formula  symmetry  case  theory  result
C15 Laves phase BaPt2  -  wavelength: 633, thickness: 10  PBE, for the best-conducting or the mean polarisation  lowest plasmon energy ħω_p (highest-conductivity or averaged polarization) 11.10 eV
HgGe6Si12N24  P-6  -  r²SCAN  ΔHf -0.80 eV/atom
cubic MgCdO2  Fd-3m  -  r²SCAN  net magnetic moment μ 0.00 μB per atom
rhombohedral TlAlO2  R-3c  -  r2SCAN, averaged at 300 K  average effective mass of holes 1.36 m₀
rhombohedral HgSiO3  R-3  -  a calculation of effective masses (r2SCAN on HSE06's structure, without spin-orbit coupling)  minimum eigenvalue of the hole effective-mass tensor 0.85 m₀; largest principal effective mass of holes 2.25 m₀; energy separation to the next band at the valence band maximum 0.48 eV; minimum CB to CB+1 separation ΔE_min around the CBM 4.08 eV; closest approach in energy of the top valence band to the next lower band around the VBM 0.04 eV
orthorhombic Na3AsS4  Pmn21  -  r2SCAN, of the electrons alone, at long wavelengths  index of refraction (n) 1.806; optical birefringence 0.021
Zn2P2Se6  P-31c  -  HSE06+D3  net magnetic moment μ 0.00 μB per atom
orthorhombic SrCa2Pd  Cmcm  wavelength: 532, thickness: 10  PBEsol  b* (yellowness/blueness) 17; metric chroma (C*) 17; flat-surface absorptance averaged over the solar spectrum 37 %; luminous transmittance in daylight (10 nm film) 51 %; width of the hyperbolic energy window 0.00 eV; reflectance difference between polarizations at 532 nm 10 points
orthorhombic KThSe4  Pmmm  wavelength: 420, thickness: 10  r2SCAN+rVV10, for the best-conducting or the mean polarisation  lowest plasmon energy ħω_p (highest-conductivity or averaged polarization) 4.13 eV; photon energy at which the interband ε2 reaches 1 for the best-conducting or the mean polarization 1.47 eV
tetragonal BaSb2Po5  P4/mmm  -  r²SCAN  computed VBM–CBM gap 0.00 eV
tetragonal SrCaH2Br2  P4mm  -  r²SCAN  net magnetic moment μ 0.00 μB per atom
monoclinic Zn(HCO2)(OH)  Cc  gap: HSE06, wavelength: 589, thickness: 500  an independent-particle absorption spectrum (r2SCAN, shifted to HSE06's gap)  computed energy of the absorption threshold above the fundamental gap 0.14 eV; polarization-dependent absorption edge shift 0.09 eV; linear absorption coefficient at a wavelength of 589 nm 0.00 per μm; theoretical maximum solar cell efficiency for a film 500 nm thick 0.0 %; index of refraction n for 589 nm light 1.63; double refraction for 589 nm light 0.168
orthorhombic CaIrSi2  Cmcm  -  r²SCAN  ΔHf -0.80 eV/atom
monoclinic Cd3Zn2(PO4)2  P21/c  -  r2SCAN+rVV10  ΔHf -1.80 eV/atom
cubic RbSnI3  Pm-3m  -  HSE06 with spin-orbit coupling  energy gap Eg from HSE06 with spin-orbit interaction 0.03 eV; E_inv (HSE06, negative for inverted bands) 0.03 eV; HSE06 topologically non-trivial gap 0.00 eV
monoclinic BiAuBr6  C2/c  -  r2SCAN+D4  ν_NQR of the highest-frequency ²⁰⁹Bi line 60.0 MHz